First-principles data

* La3NS3 in Pnma, orthorhombic: r²SCAN Froehlich coupling parameter of the electron polaron 1.57, electron polaron binding energy E_p 65 meV, polaronic electron mass 0.83 m_e, average LO phonon energy 41 meV
* Lu(SeO3)F in P2_1/m, monoclinic: r²SCAN Froehlich coupling parameter of the electron polaron 4.84, electron polaron binding energy E_p 265 meV, dimensionless Fröhlich hole–phonon coupling constant 6.69, average LO phonon energy 51 meV